diamond cubic Si (space group Fd-3m), B on Si's site next to S on Si's site, charge 0, spin 1/2, about C3v symmetry, nucleus: Si with 4 Si at 2.35 to 2.36 Å, 5.58 Å from the atom with the most spin, mean of 3 alike; DFT-HSE06 (remark: probably depends on the cell's size; the isotropic part lacks core polarization); smallest-magnitude principal value of the ²⁹Si hyperfine tensor -26.3 MHz; ²⁹Si hyperfine parameter A_2 (principal values ordered by magnitude) -26.4 MHz; largest-magnitude principal value of the ²⁹Si hyperfine tensor -29.4 MHz